| Crystal | Space group | System | experimental value | Method | Remark | Result |
|---|---|---|---|---|---|---|
| ordered Mg0.25Zn0.75O | #156 | biaxial ε∥ = +0.8%, (0001) plane | - | r²SCAN | - | hole mass (harmonic mean over directions) 0.762 m_e; energy relative to the unstrained cell 1.060 meV/atom; mean in-plane stress, positive in tension 1.799 GPa |
| wurtzite SiC | - | starting from the wurtzite structure | - | GFN1-xTB (tight binding) | - | energy relative to the R3m structure 25.78 meV/atom |
| MnFe2 | #67 | - | - | GGA-PBEsol | - | net moment 1.68 μB/atom |
| GaP | P63mc | at 10 GPa | GaP (cubic, F-43m) at ambient pressure: electronic permittivity 9.11 | r²SCAN+D4 | - | lowest optical phonon at the zone centre (negative if imaginary) 69.08 cm⁻¹; mean electronic relative permittivity 8.919 |
| Na3Ag3O2I2 | #115 | biaxial ε∥ = +1%, (001) plane | - | GGA-PBEsol | - | strain normal to the (001) plane -0.976 % |
| ordered W0.5Mo0.5O3 | #225 | biaxial ε∥ = +1%, (001) plane | - | PBEsol+U | - | energy relative to the unstrained cell 3.686 meV/atom; mean in-plane stress, positive in tension 5.407 GPa |
| LaCuOS | P4/nmm | +1.5% biaxial strain in the (110) plane | - | PBE+U | - | hole mass (harmonic mean over directions) 0.778 m_e; energy relative to the unstrained cell 4.861 meV/atom |
| SrCuSb | #194 | biaxial ε∥ = +3%, (0001) plane | - | PET-MAD-S 1.6 (machine-learned potential) | - | energy relative to the unstrained cell 17.38 meV/atom; mean in-plane stress, positive in tension 3.428 GPa |
| wurtzite Si0.5Ge0.5 | #186 | - | - | GGA-PBEsol | - | hole mass (harmonic mean over directions) 0.151 m_e |
| Tl2TeCl6 | Fm-3m | -2% uniaxial strain along [001] | - | PET-MAD-S 1.6 (machine-learned potential) | - | energy relative to the unstrained cell 0.598 meV/atom; uniaxial stress, positive in tension -0.313 GPa |
| SiSSe | #156 | - | - | PBE+D3(BJ) | without LO-TO splitting | top optical phonon 516 cm-1 |
| PbZrO3 | Pnma | +2% uniaxial strain along [010] | - | GGA-PBEsol | doubtful | hole mass (harmonic mean over directions) 0.834 m_e |
| GeSe2 | #164 | - | - | PBE+D3(BJ) | - | volume 22.2 Å³/atom |
| ordered La4N2S1.5Se1.5 | #6 | biaxial ε∥ = -0.75%, (001) plane | - | GGA-PBEsol | - | hole mass (harmonic mean over directions) 1.030 m_e; energy relative to the unstrained cell 0.937 meV/atom; mean in-plane stress, positive in tension -0.774 GPa |
| ordered Si0.5Ge0.5O2 | #115 | - | - | LDA | doubtful: it relaxed to a cell whose proportions differ from the given one's by over 8% | energy of formation -2.25 eV/atom |
| GeTiO2Te | I4mm | - | - | GGA-PBEsol | - | density 6.082 g/cm³; mean distance to the nearest neighbour 2.231 Å; lattice constant a 3.526 Å; lattice constant c 12.30 Å; mean distance from the Ge site to its 4 nearest neighbours 2.072 Å |